Simulation summary

Crystal	System	Theory	Remark	Result
amorphous In-Ga-Zn oxide (In:Ga:Zn = 1:4:1)	Ga atom (bonded to 5 O; 3.29 Å from the defect) at interstitial H (charge -1; as a hydroxyl; nearest metals Ga at 2.4 Å, In at 2.4 Å, Ga at 2.6 Å, Ga at 2.7 Å and Ga at 3.3 Å)	HSE06 on r2SCAN geometries	such values missed their lab check; a learned potential made the glass; metals trap two of the electrons, and in HSE06 such forms are almost never as stable as charge +1; includes a lasting rearrangement of the glass	quadrupole coupling C_Q of ⁷¹Ga -9.1 MHz
Si(100)-(2×1), with one Cl on each dimer atom	surface Cl atom (bonded to In of the adsorbate; 2.6 Å above the adsorbate-free surface's top heavy atom) beside reacted InMe3 (split into C2H6ClIn (with Cl from the slab, with no bond to the surface) and CH3 (on Si)), coverage 0.85 per nm²	PBEsol ΔSCF on r2SCAN+rVV10 geometries	its lab check passed, but had no case like this; other products may be lower	core-level Cl 2p3/2 binding energy (from the vacuum level of the adsorbate-free surface, calibrated to one measured line) 203.26 eV